At the DFT-r2SCAN level, a Ga atom (neighbours O at 1.86 and 1.88 Å; H at 1.78 Å; nearest metal Zn at 2.97 Å; 1.78 Å from the defect) with the most spin in its sphere at an O vacancy holding one H (charge 0; as H on metal; the missing O was bonded to 1 In, 1 Ga and 1 Zn; nearest metals Zn at 2.0 Å, Ga at 2.2 Å, In at 2.2 Å, Ga at 3.0 Å and Zn at 3.5 Å) in amorphous In-Ga-Zn oxide (In:Ga:Zn = 2:1:1) (remark: a learned potential made the glass; the structure isn't a minimum in HSE06; it may ionize in a larger cell; this form is never the stable one in HSE06) shows a l = 0 component of the spin population in the atom's PAW augmentation sphere of 0.141 electrons, a p-orbital spin population in the atom's PAW sphere of 0.109 electrons and a local d spin magnetization in the PAW sphere of 0.004 electrons. According to DFT-r2SCAN, a Ga atom (neighbours O at 1.88, 1.90 and 1.90 Å; nearest metal Ga at 2.83 Å; 1.98 Å from the defect) with the most spin in its sphere at an O vacancy (charge +1; the missing O was bonded to 3 Ga; nearest metals Ga at 2.0 Å, Ga at 2.4 Å, Ga at 2.5 Å, Ga at 3.1 Å and Zn at 3.5 Å) in amorphous Ga-Zn-O with Ga:Zn = 5:1 (remark: a learned potential made the glass; this form is never the stable one in HSE06) has a l = 0 component of the spin population in the atom's PAW augmentation sphere of 0.194 electrons, a p-orbital spin population in the atom's PAW sphere of 0.133 electrons and a local d spin magnetization in the PAW sphere of 0.001 electrons.